Calculations on LaAg₃Si₂ in P6/mmm, #191 with DFT-PBE yield an elastic constant C33 of 149.2 GPa and an elastic constant C44 of 33.52 GPa.